DFT results

LDA predicts that Mg9AlPd4Cu2 in P1 (far pair) (remark: doubtful: it includes the strain energy of another functional's geometry) has an interaction energy of the pair (negative for attraction) of 0.091 eV.

r2SCAN predicts that In5Rb6GeAs6 in P1 (distant pair) (remark: doubtful) has an interaction energy of the pair (negative for attraction) of -0.010 eV.

HSE06 gives Sn2Mg25Te27 in Imm2 (intermediate pair configuration) an interaction energy of the pair (negative for attraction) of -0.063 eV.

PET-OMat-S (machine-learned potential) gives Fe25Ir2 in Immm (close pair) an interaction energy of the pair (negative for attraction) of 0.116 eV.

HSE06+D3(BJ) gives SbSe11Cl6 in P1 (close dopant pair) (remark: doubtful: it includes the strain energy of another functional's geometry) an interaction energy of the pair (negative for attraction) of -0.997 eV.

HSE06 predicts that FeIn7Pt4 in Fd-3m (distant pair) (remark: doubtful: it includes the strain energy of another functional's geometry) has an interaction energy of the pair (negative for attraction) of -0.194 eV.

PET-MAD-S 1.6 (machine-learned potential) gives BiZn3Y3Cs3Se8 in Cmcm (distant pair) (remark: doubtful: the cell, or its vacuum, may be too small for this result) an interaction energy of the pair (negative for attraction) of -0.015 eV.

HSE06 gives MoHf10Ge5 in Amm2 (distant pair) (remark: doubtful: it includes the strain energy of another functional's geometry) an interaction energy of the pair (negative for attraction) of 0.430 eV.

EAM (force field) gives Zr7TiCo4 in C2/m (close pair) (remark: doubtful: it relaxed to a cell whose proportions differ from the given one's by over 8%) an interaction energy of the pair (negative for attraction) of 0.073 eV.

HSE06 predicts that Al2Hf5CaN2 in P-1 (distant pair) (remark: doubtful: it includes the strain energy of another functional's geometry) has an interaction energy of the pair (negative for attraction) of 0.134 eV.

r2SCAN gives Zn6Hg2SeS7 in Cm (close dopant pair) an interaction energy of the pair (negative for attraction) of 0.081 eV.

MACE-MPA-0 (machine-learned potential) gives In5ZnAs5Sb in Fmm2 (intermediate pair configuration) an interaction energy of the pair (negative for attraction) of 0.249 eV.